HSE06 predicts that Pd6SbTe2 (space group I4mm, #107) ((001)-plane biaxial strain: +0.5%) has a volume of 19.1 Å^3/atom.